Computed values

Formula; Space group; Case; Method; Remark; Result
ordered BeSe₀.₅Te₀.₅; P4̄m2, tetragonal; Sb-for-Se substitution (Sb_Se), 1/16 substitution; r²SCAN+D3(BJ)-ATM; -; "net spin magnetisation per cell 1 μ_B; largest local spin magnetic moment μ_spin 0.198 μ_B"
ordered SnS₁.₅Se₀.₅; P3m1, trigonal; As-for-S substitution (As_S) (site 4 of 6), 1/18 substitution; rev-vdW-DF2; -; "net spin magnetisation per cell 0.999 μ_B; largest local spin magnetic moment μ_spin 0.213 μ_B"
Ti₄MnSe₈; R3̄m, rhombohedral; Pb-for-Ti substitution (Pb_Ti) (site 2 of 2), 1/16 substitution; HISS; doubtful; net spin magnetisation per cell 26.2 μ_B
Mg2OS; Pmmn; neutral Mg interstitial, 32-atom cell; DFT-r2SCAN; doubtful: the moment doesn't fit the electron count, so bands are partly filled on this k-mesh; "net spin magnetisation per cell 0.741 μ_B; largest local spin magnetic moment μ_spin 0.165 μ_B"
SrInP; P3m1, trigonal; neutral P vacancy (V_P), supercell of 27 atoms; DD-r²SCANH; -; "net spin magnetisation per cell 1 μ_B; largest local spin magnetic moment μ_spin 0.058 μ_B"
chalcopyrite silver gallium disulfide; I4̄2d, tetragonal; Fe-for-Ga substitution (Fe_Ga), 1/8 substitution; DFT-PBEsol; -; "net spin magnetisation per cell 5 μ_B; largest local spin magnetic moment μ_spin 3.366 μ_B"
Ga₆Al₂NP₇; Pm, monoclinic; neutral P vacancy (V_P) (site 5 of 7), supercell of 32 atoms; DFT-r2SCAN; doubtful; "net spin magnetisation per cell 0.333 μ_B; largest local spin magnetic moment μ_spin 0.060 μ_B"
CaCr2Se4; P2/m; Mn substituting for Cr (site 2 of 2), 1 in 8; WC; -; "net spin magnetisation per cell 25 μ_B; largest local spin magnetic moment μ_spin 3.864 μ_B"